- bare (0001)-oriented α-Al2O3 substrate, ordered monolayer of the carboxylic acid C7H5F9O2 (R-COOH → RCOO* + H*, R = 1H,1H,2H,2H-perfluorohexyl, H* on a surface anion), coverage 3.41 molecules nm⁻², 2 per surface cell: r²SCAN+rVV10 on rev-vdW-DF2 geometries (remark: not checked against measurements) reaction energy per molecule (from the uncoated surface and the gas, negative if favourable) -2.95 eV
- amorphous indium zinc oxide with an atomic In:Zn ratio of 1:2, Zn atom (bonded to 4 O; 2.88 Å from the defect) at an O vacancy holding one H (charge -1; as H on metal; the missing O was bonded to 2 In and 2 Zn; nearest metals Zn at 1.9 Å, In at 2.1 Å, Zn at 2.4 Å, In at 2.5 Å and Zn at 2.9 Å): r²SCAN (remark: not checked against measurements; a learned potential made the glass; it may ionize in a larger cell; metals trap two of the electrons, and in HSE06 such forms are almost never as stable as charge +1; includes a lasting rearrangement of the glass; without the cell's charged background, about 0.2 eV higher per unit of positive charge; with the core hole its sign may differ) initial-state Zn 1s binding-energy shift (relative to its element's mean in the defect-free film) -0.12 eV, initial-state Zn 1s binding-energy shift (relative to the same atom without the defect) 0.14 eV
- gaseous SbH3, name: antimony trihydride: binary-encounter-Bethe (BEB) theory on G0W0 levels//ωB97X-D3(BJ) (remark: not checked against measurements) total electron-impact ionization cross section at 10 eV 0.0315 Å², total electron-impact ionization cross section at 12 eV 0.493 Å², total electron-impact ionization cross section at 15 eV 1.72 Å², total electron-impact ionization cross section at 20 eV 3.43 Å², total electron-impact ionization cross section at 30 eV 5.40 Å², total electron-impact ionization cross section at 50 eV 6.34 Å²
- isolated neutral La–Re atom pair, lowest-energy electronic solution found, interaction potential in units of the bare nucleus–nucleus Coulomb energy: scalar-relativistic r²SCAN (remark: not checked against measurements) screening function (0.9 Å apart) 0.00734, screening function (1 Å apart) 0.00504
- amorphous gallium zinc oxide with an atomic Ga:Zn ratio of 5:1, O atom (bonded to 2 Ga and 1 Zn; 3.98 Å from the defect) at interstitial H (charge +1; as a hydroxyl; nearest metals Ga at 2.3 Å, Zn at 2.3 Å, Ga at 2.7 Å, Ga at 3.0 Å and Ga at 3.6 Å): r²SCAN (remark: not checked against measurements; a learned potential made the glass; without the cell's charged background, about 0.2 eV higher per unit of positive charge; with the core hole its sign may differ) initial-state O 1s binding-energy shift (relative to its element's mean in the defect-free film) -0.23 eV, initial-state O 1s binding-energy shift (relative to the same atom without the defect) 0.01 eV
- clean Ru(0001) surface, band of the C-H stretch of CH3 bonded to C (the lower in wavenumber of 2 such; one mode per cell) at the reacting site after the step AlMe2(OiPr) → AlMe(OiPr)* + Me*, 1.0 nm² surface cell: r²SCAN+rVV10 (remark: such values missed their lab check in r2SCAN+rVV10; the product may have lower forms) harmonic wavenumber 2897 cm-1, anharmonic wavenumber (Morse estimate) 2769 cm-1, harmonic wavenumber with D in place of H 2101 cm-1
- Cl diffusion along the Σ5 (310)[001] symmetric tilt grain boundary in fcc Ag: GGA-PBEsol (remark: the same calculation in r2SCAN missed its lab check) energy of the substitutional Cl above the most stable state of Cl there 0.00 eV, energy of the pair of substitutional Cl and a vacancy on Ag sites above the most stable state of Cl there 0.23 eV, energy of the Cl interstitial or interstitialcy above the most stable state of Cl there 0.23 eV
- H-passivated Ge(001)-(2×1), reaction Si2H6(g) + H* → SiH3* + SiH4(g) (exchange with a surface group; the molecule's Si atom gives one of its own H atoms to the leaving group, and takes the surface's) at a surface Sn atom next to Ge, 2.56 nm² supercell: transition-state theory on RPBE//r²SCAN+rVV10 (remark: not checked against measurements) log10 of the rate of crossing the barrier in s⁻¹ (from the gas at 1 Torr, per free site, 300 °C) -14.4, log10 of the rate of crossing the barrier in s⁻¹ (from the gas at 1 Torr, per free site, 400 °C) -11.9, log10 of the rate of crossing the barrier in s⁻¹ (from the gas at 1 Torr, per free site, 500 °C) -10.0
- the third transition state in the aqueous cleavage of the Si-N bond of SiF3-NHBH2 (a cluster model of SiBN) by acid hydrolysis with H3O⁺, 3 further explicit waters, etchant at 1 mol/L, associative path; at this point: H transfer: ωB97M-V/SMD//B3LYP-D4 Si-N Wiberg bond order (bond to the leaving group) 0.55, intrinsic atomic orbital charge on the central Si 1.96 e, intrinsic atomic orbital charge on the leaving N -0.93 e
- the reaction Ni(tmeda)Cl2* + AlH(CH3)2* → Ni(tmeda)Cl* + AlH(CH3)2Cl* on Al-terminated NiAl(100), tmeda: tetramethylethylenediamine: harmonic transition-state theory on optB88-vdW//rev-vdW-DF2 (remark: the same calculation in rev-vdW-DF2 missed its lab check on barriers; a bond is so stretched that an adsorbate may be little more than its pieces; the barrier may be far too high, as the path may not begin at the reactant's lowest pose; only an estimate, as no saddle converged) log10 of the backward rate constant in s⁻¹ (300 °C, per site at unit coverages) 8.5
- RuSi (space group Pm-3m), Pd migration by the vacancy mechanism, on Si's site, paired with a vacancy of Si: r²SCAN (remark: not checked against measurements; may not be converged with the cell's size) solute-vacancy binding energy (positive if they attract) -0.20 eV
- near-interface Al-O bond in amorphous Al2O3/SnO(001), 0.4 Å into the amorphous Al2O3 from interface 1, total charge 0, reaction: Al-O + HF → Al-F + H-O: HISS (remark: one path at one site in one model; the bonds that change differ from those named; an end point may not be fully relaxed; may include a change elsewhere in the stack; the path dips below its start; not checked against measurements) reaction energy (final less initial state) -1.01 eV
- InP, Ru incorporated on the In sublattice (Ru_In), net spin moment: 0 μB for charge +1, 1 μB for charge 0: r²SCAN + one-dimensional multiphonon theory with HSE06 coupling (remark: other routes probably dominate; such values missed their lab check badly, and real capture can be far faster) direct multiphonon capture cross-section at 300 K (hole capture at charge 0) 3.3e-20 cm²
- wet-chemical oxidation of the Si-H bond in SiH3-H with an aqueous H2SO5 solution, 3 extra waters included explicitly, relative to the preassociated etchant at 1 M, single-step oxidation path: ωB97M-V/SMD//B3LYP-D4 (remark: this method missed its lab check; the change with temperature is unreliable; B3LYP-D4 and ωB97M-V disagree, so the saddle may be misplaced; probably too high, as this functional overestimates saddles with a long O-O bond) Gibbs energy barrier at 80 °C (largest rise from the reactants or any minimum reached first) 161.3 kJ/mol, log10 of the Eyring rate per bond in s⁻¹ (80 °C, 1 mol/L of preassociated etchant) -11.0, Gibbs energy barrier at 130 °C (largest rise from the reactants or any minimum reached first) 167.9 kJ/mol, log10 of the Eyring rate per bond in s⁻¹ (130 °C, 1 mol/L of preassociated etchant) -8.8
- short-circuited HfN(111)/Al0.75Y0.25N(0001)/HfN(111) capacitor with a wurtzite film and Hf-terminated electrodes, 8 cation planes in the film, cation-ordered with zigzag chains of the minority species, lattice mismatch taken up by straining the rock-salt HfN, sharp-interface monodomain model: TASK on r²SCAN+rVV10 geometries (remark: the same calculation in HSE06 missed its lab check) electron barrier (interface that the polarization points away from) 1.24 eV, electron barrier (interface that the polarization points toward) 1.76 eV, hole barrier (interface that the polarization points away from) 3.07 eV, hole barrier (interface that the polarization points toward) 2.55 eV
- Ni3Si (space group Pm-3m), La diffusion by exchange with a vacancy, on the Ni sublattice, in a pair with one Ni vacancy: r²SCAN (remark: in the lowest pair an atom of Si has filled the Ni vacancy and left its own site empty) Bader charge of La (in the lowest state) 1.13 e, magnetic moment of La (in the lowest state) 0 μB, relaxation volume (in the lowest state) 14.4 Å³, shortest La-Ni distance (in the lowest state) 2.40 Å, shortest La-Si distance (in the lowest state) 2.98 Å